Calculated properties

| Formula | Space group | Case | Method | Remark | Result |
|---|---|---|---|---|---|
| H_i near the a-HfO2/1L-WSe2 interface | - | site 0.4 Å deep in the WSe2 monolayer from interface 2, bound to 1 O (charge +1) or to 2 Hf (charge -1) | HSE06+D3(BJ) | one site in one model; one charge is only metastable; this method missed its lab check; includes rebonding | vertical 0 → +1 transition level above the valence band maximum of monolayer WSe2 0.29 eV; lattice relaxation energy following the vertical 0 → +1 transition 3.25 eV; ΔQ = (Σ mi ΔR_i²)^½ between charge states +1 and 0 10.7 amu^½ Å |
| bare Ta(110) | - | ordered monolayer of the alcohol C12H26O (R-OH → RO* + ½ H2, R = dodecyl), 3.72 molecules per nm², 2 per cell | rev-vdW-DF2 | - | number of gauche defects in the chains 0 per cell; avg. no. of bonds to substrate 3 per molecule; average O–Ta bond length (molecule–surface) 2.23 angstrom |
| polar orthorhombic (Pca21) ZrO2 with Ge on 3.12% of the cation sites and Ce on 3.12% of the cation sites | - | stress-free, one quasi-random Zr30GeCeO64 cell | r2SCAN+rVV10 | - | volume per cation site 34.08 Å³; mean anion polar displacement (fluorite reference) 0.260 angstrom |
| amorphous In-Ga-Zn oxide (In:Ga:Zn = 1:3:6) | - | Zn atom (neighbours O at 1.94, 1.97, 1.98, 2.16 and 2.37 Å; nearest metal Zn at 2.91 Å; 4.36 Å from the defect) at an O vacancy holding one H (charge 0; as H on metal; the missing O was bonded to 1 In, 1 Ga and 2 Zn; nearest metals Ga at 1.9 Å, Zn at 2.0 Å, Zn at 2.3 Å, In at 2.8 Å and Ga at 3.6 Å) | HSE06 on r2SCAN geometries | not checked against measurements; a learned potential made the glass; it may ionize in a larger cell; the isotropic part lacks core polarization; this form is never the stable one in HSE06 | ⁶⁷Zn isotropic hyperfine parameter A_iso 22.0 MHz; zinc-67 principal hyperfine parameter A of smallest magnitude 20.9 MHz; zinc-67 principal hyperfine parameter A of intermediate magnitude 21.1 MHz; principal ⁶⁷Zn hyperfine coupling constant of largest magnitude 24.0 MHz |
| adsorbate-free Ru(0001) surface | - | ordered monolayer of the carboxylic acid C8H8O2 (R-COOH → RCOO* + ½ H2, R = benzyl), 3.97 × 10¹⁴ molecules/cm², 2 per cell | BEEF-vdW on rev-vdW-DF2 geometries | this kind of calculation missed its lab check; such changes were mostly too negative | ΔΦ -1.18 eV |
| Si(100)-(2×1), with one H on each dimer atom | - | band of the antisymmetric C-H stretch of CH3 bonded to O (mixed with the symmetric C-H stretch of CH3 bonded to C; 2 modes per cell) at the reacting site after the step Si-H* + Hf(MeCp)2Me(OMe) → Si-Hf(MeCp)2(OMe)* + CH4, 1.2 nm² cell | rev-vdW-DF2 | the product may have lower forms | mean length of the bonds involved in the stretch 1.106 angstrom |
| cleavage of hydrogen from surface-bound CHNH2, with CNH2 and H both staying adsorbed, on Ni2Al3(10-11) terminated by aluminum | - | - | harmonic transition-state theory on optB88-vdW//rev-vdW-DF2 | the same calculation in rev-vdW-DF2 missed its lab check on barriers | log10 of the forward rate constant in s⁻¹ at 200 °C -1.2; log10 of the forward rate constant in s⁻¹ at 300 °C 1.3; log10 of the forward rate constant in s⁻¹ at 400 °C 3.2; log10 of the reverse rate coefficient in s⁻¹ per surface site at 300 °C, for unit coverages of the reacting species 0.3 |
| the gas-phase dissociative ionization e⁻ + Pt(CO)2(NCMe) → Pt(CO)(NCMe) + CO⁺ + 2 e⁻ | - | NCMe: acetonitrile | ωB97M-V//ωB97X-D3(BJ) | not checked against measurements; unsure, as CCSD(T) disagrees | 0 K thermochemical limit for the reaction 14.90 eV |
| HfH(NH2)F/HfN(100) with mixed Hf/N termination | - | - | r2SCAN+rVV10//rev-vdW-DF2 | the same calculation in rev-vdW-DF2 missed its lab check | ΔE_form (ref. Hf(s), HF(g), NH3(g), H2(g)) -4.50 eV |
| zirconium mononitride | Fm-3m | In impurity, Δμi ≤ 0 and vacancy E_f ≥ 0 as the only bounds on the rich limits, no limits from other compounds | optB86b-vdW on r2SCAN geometries | the same calculation in r2SCAN missed its lab check | equilibrium activation energy Q for diffusion via N vacancies in the Zr-rich limit, measured from its lowest-energy site 4.84 eV; equilibrium Ea for N-vacancy-assisted diffusion from the ground-state site, N-rich 13.29 eV |
| MgZnSe2 | P-4m2 | substitutional Er impurity at the Zn site (Er_Zn), atomically ordered alloy | HSE06 | this method missed its lab check | max. stable charge state q 1 e; lowest stable charge state 0.00 e |
| MFM capacitor at V = 0 (film: Pca21 Hf0.5Zr0.5O2 (001), both electrodes: TaN (111) with Ta termination) | - | 8 cation planes thick, ordered alloy, rock-salt TaN strained to fit the film, abrupt single-domain model, polarization counted from cubic fluorite, with 1/2 O added and 1/2 H added for each outermost cation at its top interface, polarized away from the top interface, at the interface that the polarization points away from | r2SCAN+rVV10 | not checked against measurements; an electrode reconstructed | d(outermost film cations–first electrode plane) 3.00 angstrom; vertical buckling in the electrode's terminating layer at the interface 0.16 angstrom; Bader charge summed over the near half of the electrode, per interface area 10.23 e/nm²; average atoms-in-molecules (AIM) charge q(H) of the film's outermost hydrogen -0.56 e; average atoms-in-molecules (AIM) charge q(O) of the film's outermost oxygen -1.33 e; Δz_max of the film's H beyond its outermost cations 1.75 angstrom |
| wurtzite BeO | P63mc | vacancy of Be next to a vacancy of Be, in its lowest form at each charge | HSE06 | not checked against measurements | lowest principal value of the elastic dipole tensor for q = -2, EF = E_VBM (positive = expansive) 4.5 eV; elastic dipole tensor, middle principal component, q = -2, EF at VBM, positive if the defect expands the lattice 12.3 eV; most positive principal value of the elastic dipole tensor for charge state -2, Fermi level pinned at the VBM (positive for an expansive defect) 13.7 eV |
| amorphous HfO2 bearing 6.7 OH groups per square nanometer | - | Al atom (in C6H19AlN3; bonded to 3 N, and to O of the surface) of reacted Al(NMe2)3 (turned into C6H19AlN3 (with H from the slab, on Hf and O)), θ = 0.84 nm⁻² | r2SCAN ΔSCF on r2SCAN+rVV10 geometries | not checked against measurements; one small patch, and a learned potential made the glass; other products may be lower | core-level Al 2p3/2 binding-energy shift (relative to Al bonded to 3 N in gaseous Al(NMe2)3) 0.05 eV; initial-state part of the Al 2p3/2 shift (relative to Al bonded to 3 N in gaseous Al(NMe2)3) 0.87 eV; final-state (screening) part of the Al 2p3/2 shift (relative to Al bonded to 3 N in gaseous Al(NMe2)3) -0.82 eV |
| N-doped Rh(111)/bcc Ta(110) coincidence interface | - | solute coverage 1 atom per 0.75 nm², 6:5 coincidence cell, 19.5° rotation, Ta strained -0.4% and -2.4% | RPBE | the same calculation in r2SCAN missed its lab check; an idealized interface, with no sites tried inside the Ta; the conductor would break within itself first | free-surface minus interface segregation energy per solute atom (Rice-Wang, negative = embrittling), with the solute on the Ta fracture surface -1.04 eV |
| bixbyite In2O3 | Ia-3 | C on O's site, net spin 1 μB at charge +3 and 0 μB at charge +2 | HISS | it has rearranged away from the named sites; a lower state was found; one charge is never the lowest (negative U); such values missed their lab check | Franck–Condon shift dFC in charge state +3, from the geometry of charge state +2 1.10 eV; Huang–Rhys factor in charge state +3, starting from the geometry of charge state +2 59; effective phonon energy ħΩ in charge state +3, along the +3/+2 configuration coordinate 16 meV; Franck–Condon shift dFC in charge state +2, from the geometry of charge state +3 1.14 eV; Huang–Rhys factor in charge state +2, starting from the geometry of charge state +3 53; effective phonon energy ħΩ in charge state +2, along the +3/+2 configuration coordinate 18 meV |
| cleavage of the Si–O bond by H3PO4 in water for the SiH2(GeH3)-OH cluster model of SiGe | - | microsolvated by 3 additional H2O, c(etchant) = 1 mol/L, direct path without an adduct | LC-ωPBE-D3(BJ)/SMD//B3LYP-D4 | this method missed its lab check | complexation free energy at 25 °C (reactant complex minus separated reactants) 23.4 kJ mol⁻¹; ΔG(separated reactants → TS, 25 °C) for concerted Si–O bond formation and cleavage with 3 H transfers 64.6 kJ mol⁻¹; relative Gibbs energy of the post-reaction complex (25 °C, separated reactants as zero) 6.0 kJ mol⁻¹ |
| AlP (F-43m) with Be on 3.12% of the Al sites (7.6×10²⁰ cm⁻³) | - | periodic array of neutral dopants, at the undoped r2SCAN lattice, no spin-orbit coupling | HSE06 on r2SCAN geometries | not checked against measurements | distance of the Fermi level below the top of the valence band when as many holes are added to the undoped host's rigid bands 0.134 eV; DOS(EF) of the pristine host under equivalent rigid-band hole doping 8.2e+21 per eV per cm³ |
| thermal ALD of W on W(110) from WH2Cp2, then HI, then H2 | - | doses: 10 Pa for 2 s then 100 Pa for 10 s then 100 Pa for 10 s, with 5 s purges | a mean-field microkinetic model on optB88-vdW//rev-vdW-DF2 (worse than guessing on published processes) | this model missed its lab check; the precursor already loosens a ligand as it lands; the model has no sink for the precursor's carbon, so any that stays limits growth; no growth of W, with solid C favoured; that may be false, as this functional puts deposition too far uphill | net growth per cycle of tungsten at a deposition temperature of 100 °C 0.00 atoms/nm²; net growth per cycle of tungsten at a deposition temperature of 200 °C 0.00 atoms/nm² |
| diffusion of the pair of substitutional C and a vacancy on Si sites along the (011) twin boundary in MnP-type NiSi | - | - | RPBE | not checked against measurements | energy change on moving the defect from bulk NiSi to the boundary (negative if energetically favourable) -0.65 eV |
| 4H-SiC(0001), with one OH on each top Si atom | - | ordered monolayer of the aminosilane C15H35NSi (O-H* + R-SiMe2(NMe2) → O-SiMe2R* + HNMe2, R = undecyl), 2.04 molecules per nm², 1 per cell | rev-vdW-DF2 | on the hexagonally stacked one of this polytype's two terraces | number of gauche defects in the chains 0 per cell; avg. no. of bonds to substrate 1 per molecule; adsorbate–surface Si–O bond length 1.68 angstrom |
| interstitial N at the coincidence interface of Si-terminated CoSi2(111) with two sheets of graphene | - | one solute in every 1.10 nm², 3:7 surface cells coincident, 10.9° twist, graphene lattice strained by 0.1% and 0.1% | rev-vdW-DF2 | not checked against measurements; an idealized interface, with no sites tried inside the graphene | segregation energy from its most stable form, which pushes one Co off its site into an interstice, in bulk CoSi2 (negative if bound) (most stable site) -1.14 eV |
| cubic yttrium(III) oxide | Ia-3 | Hf–Hf defect pair (Hf_Y–Hf_Y), charge -1, spin 1/2, on the Y site with 6 O at a mean 2.28 Å and the Y site with 6 O at a mean 2.28 Å, about C1 symmetry, nucleus: Y with 6 O at 2.28 to 2.36 Å, 3.84 Å from the atom with the most spin | DD-PBE0 on HSE06 geometries | - | spin-up minus spin-down electron count in the atom's Voronoi cell 0.131 electrons |
| amorphous In-Ga-Zn oxide (In:Ga:Zn = 5:1:6) | - | O atom (bonded to 1 In, 1 Ga and 1 Zn; 2.93 Å from the defect) at an O vacancy holding one H (charge +1; as H on metal; the missing O was bonded to 2 In and 1 Ga; nearest metals Ga at 1.8 Å, In at 2.5 Å, In at 2.5 Å, Zn at 3.2 Å and In at 3.6 Å) | r²SCAN | such values missed their lab check; a learned potential made the glass | ¹⁷O quadrupolar coupling constant C_Q 4.70 MHz; η (EFG) 0.53 |